First-principles data

compound; theory; ΔZPE of adsorption [eV]; net adsorbate charge (Bader partitioning of the electron density) [e]; adsorbate-induced work function change, one adsorbate per 1.24 nm² [eV]; maximum harmonic vibrational wavenumber of the adsorbate [1/cm]
WOCl adspecies on the Si termination of tetragonal WSi2(112); rev-vdW-DF2; 0.04; -0.87; 0.31; 589